Formula & Space group & Case & Method & Remark & Result \\
\hline
Mg$_2$ZrNi$_4$Ge & P4/mmm, no. 123 & - & MACE-MPA-0 (machine-learned potential) & - & C44 49.04 GPa; Voigt-Reuss-Hill Poisson ratio ν$_{VRH}$ 0.345; longitudinal wave speed c$_L$ in a polycrystal 4.954 km/s; isotropic aggregate V$_S$ 2.409 km/s; θ$_D$^el 332.4 K \\
Ti$_3$TaCoAl$_5$ & P4mm, no. 99 & - & DFT (PBEsol) & - & density of states N(E) averaged over approximately E$_F$ ± 0.2 eV 0.715 states/eV per atom \\
LuGaO$_3$ & Pm$\bar{3}$m, no. 221 & - & BEEF-vdW & - & m$_e$* 0.52 m₀ \\
ZrAuCuIn & F$\bar{4}$3m, no. 216 & - & PET-OMat-S (machine-learned potential) & without LO-TO splitting & ω$_{max}$(Γ) 150 cm^-1 \\
SnH$_4$ & C2/c, no. 15 & - & PET-MAD-S 1.6+D3(BJ) (machine-learned potential) & doubtful: it relaxed to a cell whose proportions differ from the given one's by over 8% & mean atomic volume 15.3 A^3/atom \\
A15 Nb$_3$Sb & - & uniaxial [001] strain of +2%, laterally clamped & r2SCAN meta-GGA & - & average distance from each atom to its closest neighbor 2.725 Å; d$_{min}$(Sb–first shell) 2.953 Å; longest Sb–X distance (X = first-shell neighbor) 2.995 Å \\
IrGe$_2$ & Fm$\bar{3}$m, no. 225 & - & vdW-DF2 & - & bulk modulus B$_0$ 114 GPa \\
Cr$_2$PdTe$_6$ & P$\bar{3}$1m, no. 162 & uniaxial strain ε = +0.5% along [11$\bar{2}$0] & rev-vdW-DF2 & - & mean lateral strain ε$_{lat}$ -0.207 % \\
Cu3AgCd2Si2S4Te4 & C2 & - & HSE12s & - & calculated E$_g$^dir 1.120 eV \\
TiNbN$_2$ & P4/mmm, no. 123 & -0.8% biaxial strain parallel to (001) & r2SCAN meta-GGA & - & density of states N(E) averaged over approximately E$_F$ ± 0.2 eV 0.456 states/eV per atom; avg. Fermi velocity v$_F$ 7.947 10⁵ m/s; mean in-plane stress (negative in compression) -5.633 GPa \\
Ir$_4$CoAl$_5$ & P4/mmm, no. 123 & +2.4% biaxial strain parallel to (001) & MN15-L & - & net magnetization 0.06 Bohr magnetons per atom \\
Nb$_2$MoN$_3$ & I4/mmm, no. 139 & - & PET-OMat-S (machine-learned potential) & - & lowest q = 0 optical phonon frequency ν$_{opt}$ (minus sign if imaginary) -168.2 cm^-1 \\
SrRh$_4$P$_3$ & P4/mmm, no. 123 & applied [110]–[001] shear of +1.2% & MACE-MPA-0 (machine-learned potential) & - & strain energy per atom 0.136 meV per atom; shear stress 0.212 GPa \\
TaNbRu$_4$ & P$\bar{3}$m1, no. 164 & at the lattice parameters of TaNbCo$_4$ & r2SCAN meta-GGA & - & calculated electronic band gap 0.00 eV \\
Ag$_2$CuNTe$_4$ & P$\bar{4}$2$_1$m, no. 113 & - & HSEsol & - & calculated electronic band gap 0.00 eV \\
Nb$_6$MoPd & Fmmm, no. 69 & - & DFT (PBEsol) & - & density of states N(E) averaged over approximately E$_F$ ± 0.4 eV 0.855 states/eV per atom \\
TaNi$_3$Si$_2$ & C2/m, no. 12 & - & PET-OMat-S (machine-learned potential) & - & lowest q = 0 optical phonon frequency ν$_{opt}$ (minus sign if imaginary) 34.59 cm^-1 \\
Si$_6$H$_{16}$O$_4$P$_2$ & P$\bar{1}$, no. 2 & - & vdW-DF-cx & doubtful: it includes the strain energy of another functional's geometry & ΔE$_f$ -0.50 eV per atom \\
RaCaScPO$_6$ & F$\bar{4}$3m, no. 216 & at the lattice parameters of RaCaScSbO$_6$ & r2SCAN meta-GGA & doubtful & direction-averaged hole mass m$_h$ (harmonic mean) 1.589 m₀ \\
C$_{10}$H$_{12}$O$_8$ & P$\bar{1}$, no. 2 & - & PBEsol+D3(BJ) & - & calculated E$_g$^dir 2.957 eV \\
CH$_4$N$_2$Se & Pmc2$_1$, no. 26 & external pressure of 1 GPa & HSE06+BSE & - & ground-state direct-exciton binding energy 0.975 eV; BSE refractive index at 589 nm 2.077 \\
Ba$_4$Co$_4$SiGe$_3$ & I4mm, no. 107 & -0.5% biaxial strain parallel to (001) & r2SCAN meta-GGA & - & mean atomic volume 26.8 A^3/atom \\
Nb$_3$TiO$_8$ & Pmmm, no. 47 & - & r2SCAN meta-GGA & - & ΔE$_f$ -2.93 eV per atom \\
CaLaPd$_2$As$_2$ & P$\bar{3}$m1, no. 164 & - & r2SCAN meta-GGA & - & mean atomic volume 21.9 A^3/atom \\
VAg$_5$ & P2/m, no. 10 & external pressure of 1.5 GPa & r2SCAN meta-GGA & - & net magnetization 0.00 Bohr magnetons per atom \\
Ti$_2$FePd$_9$ & P4/mmm, no. 123 & applied [001]–[100] shear of +4.5% & DFT (PBEsol) & - & density of states N(E) averaged over approximately E$_F$ ± 0.4 eV 0.625 states/eV per atom; DOS spin polarization near E$_F$ -26.51 %; maximum spin magnetic moment on a single atom 3.413 Bohr magnetons; strain energy per atom 11.31 meV per atom; shear stress 5.605 GPa \\
Ru2HfGe2 & I4/mmm & - & rVV10 & - & ΔE$_f$ -0.25 eV per atom \\
DyCr$_2$Fe$_{10}$ & Immm, no. 71 & - & DFT (PBE) & - & mean atomic volume 12.6 A^3/atom \\
HfTiCoIn & P4mm, no. 99 & uniaxial strain ε = -1% along [110] & DFT (PBEsol) & doubtful & net magnetization 0.22 Bohr magnetons per atom \\
Ni$_6$Ag$_2$SnPb$_{11}$ & Pm, no. 6 & - & r2SCAN meta-GGA & - & average distance from the Ag site to its 8 nearest neighbors 2.921 Å \\
Al$_5$As$_4$Sb & Imm2, no. 44 & - & r2SCAN meta-GGA & - & ΔE$_f$ -0.54 eV per atom \\
Ti6GaSi & P-6m2 & - & PET-OMAD-S (machine-learned potential) & without LO-TO splitting & ω$_{max}$(Γ) 317 cm^-1 \\